First-principles data

Compound & Space group & System & Functional & Calculated VBM–CBM gap [eV] \\
\hline
In$_6$As$_5$Sb & Pm, #6 & shear strain of +1.5% between the [010] and [100] directions & DFT-r2SCAN & 0.00 \\
H$_2$FeSeO$_5$ & C2/c, #15 & - & DFT-HSE06 & 2.11 \\